Computed values

| crystal | space group | case | theory | remark | result |
|---|---|---|---|---|---|
| Co2NiCu2(10-11) | R-3m | 4.3 Å film | PBEsol | - | electronic DOS in a window of about ±0.2 eV centered on the Fermi energy 1.103 states/eV per atom; spin polarization P close to the Fermi level -69.69 %; maximum local spin moment 1.842 μ_B |
| HfZrTaS6 | P312 | two-dimensional crystal, 2 layers | vdW-DF-cx | - | electronic DOS in a window of about ±0.2 eV centered on the Fermi energy 0.416 states/eV per atom |
| Sr6Rh2Ag(11-20) | P-31m | 14.7 Å film | r2SCAN | - | electronic DOS in a window of about ±0.2 eV centered on the Fermi energy 0.684 states/eV per atom |
| MgZn2 | C2/c | - | LDA | - | electronic DOS in a window of about ±0.2 eV centered on the Fermi energy 0.262 states/eV per atom |
| CaVO3 | - | film with its surfaces parallel to the (100) planes, about 8 Å thick, with Se for the outermost O | PBEsol | doubtful | electronic DOS in a window of about ±0.2 eV centered on the Fermi energy 0.305 states/eV per atom; spin polarization P close to the Fermi level -33.60 % |
| Mg2In7(0001) | P-31m | 7.3 Å film | PBEsol | doubtful: the k-mesh, or the interpolation on it, may be too coarse | electronic DOS in a window of about ±0.2 eV centered on the Fermi energy 0.513 states/eV per atom |
| B2 OsAl(110) | - | 12.7 Å film | r²SCAN+rVV10 | - | electronic DOS in a window of about ±0.2 eV centered on the Fermi energy 0.801 states/eV per atom |
| Zr2TaSe6 | R-3 | two-dimensional crystal, 2 layers | r²SCAN+rVV10+SOC | doubtful: the average over energy may be far from the value at the Fermi level itself, and can even change the other way | electronic DOS in a window of about ±0.2 eV centered on the Fermi energy 0.411 states/eV per atom |
| ordered W0.5Mo0.5Pt2 | P4/mmm | - | HISS+SOC | - | electronic DOS in a window of about ±0.2 eV centered on the Fermi energy 0.484 states/eV per atom |
| VMo2(001) | C2/m | 4.4 Å film | HSE06 | - | electronic DOS in a window of about ±0.2 eV centered on the Fermi energy 0.971 states/eV per atom |
| LuPtAl(010) | Pnma | 8.7 Å film | r²SCAN+SOC | - | electronic DOS in a window of about ±0.2 eV centered on the Fermi energy 0.499 states/eV per atom |
| La3RhPt2Sn3(10-10) | P-62m | 6.6 Å film | HSE06 | - | electronic DOS in a window of about ±0.2 eV centered on the Fermi energy 0.339 states/eV per atom |
| IrCuAl2(110) | Cmme | 6.4 Å film | rev-vdW-DF2 | - | electronic DOS in a window of about ±0.2 eV centered on the Fermi energy 0.488 states/eV per atom |
| TiPdAu | I4mm | (110) surface, 9.4 Å film | HSE06 | - | electronic DOS in a window of about ±0.2 eV centered on the Fermi energy 0.454 states/eV per atom |
| Ag4Cu(100) | Cmcm | 4.0 Å film | HSE06 | doubtful | electronic DOS in a window of about ±0.2 eV centered on the Fermi energy 0.379 states/eV per atom |
| Sc4AsTe4 | C2/m | - | HSE06 | - | electronic DOS in a window of about ±0.2 eV centered on the Fermi energy 0.270 states/eV per atom |
| Ti2TaGe6(001) | C222 | 6.7 Å film | PBEsol | - | electronic DOS in a window of about ±0.2 eV centered on the Fermi energy 0.988 states/eV per atom |
| NbGeAs | P4/nmm | - | PBEsol | - | electronic DOS in a window of about ±0.2 eV centered on the Fermi energy 0.298 states/eV per atom |
| Ni3Te2Se4(110) | C2/m | 10.8 Å film | HSEsol | - | electronic DOS in a window of about ±0.2 eV centered on the Fermi energy 0.437 states/eV per atom |
| Sc6ZnBi2(10-10) | P-62m | 20.2 Å film | LDA | - | electronic DOS in a window of about ±0.2 eV centered on the Fermi energy 1.665 states/eV per atom |
| TaV4Ga3(100) | Immm | 8.5 Å film | r²SCAN+SOC | - | electronic DOS in a window of about ±0.2 eV centered on the Fermi energy 0.686 states/eV per atom |
| BaLaAu2Sn2 | P-3m1 | - | PBEsol | - | electronic DOS in a window of about ±0.2 eV centered on the Fermi energy 0.436 states/eV per atom; isotropic shear modulus μ (Hill approximation) 29.02 GPa; modulus of elasticity (Hill average) 74.23 GPa; c11 126.3 GPa; c12 39.12 GPa; c13 38.32 GPa |
| Fe2Co3(10-11) | R-3m | 6.4 Å film | LDA | not the ground state | electronic DOS in a window of about ±0.2 eV centered on the Fermi energy 1.200 states/eV per atom; spin polarization P close to the Fermi level -57.38 %; maximum local spin moment 2.858 μ_B |
| La3P2 | R-3m | - | WC | - | electronic DOS in a window of about ±0.2 eV centered on the Fermi energy 0.964 states/eV per atom |